{"compound": "C₁₀H₇P₃", "space_group": "P1̄, No. 2", "method": "LDA", "remark": "doubtful: it includes the strain energy of another functional's geometry", "ΔE_f [eV per atom]": 0.19}
{"compound": "Hf3TaAl2C2", "space_group": "P-6m2", "method": "PET-OMAD-S (machine-learned potential)", "Voigt–Reuss–Hill shear modulus [GPa]": 94.41, "VRH-averaged elastic modulus E [GPa]": 230.9, "highest phonon frequency at q = 0 for the cell used in the calculation [cm^-1]": 631.2, "energy per atom referenced to the P3m1 atomic arrangement [meV per atom]": 0.220, "Poisson's ratio ν_H in the Hill approximation": 0.223, "polycrystalline longitudinal sound velocity [km/s]": 5.016}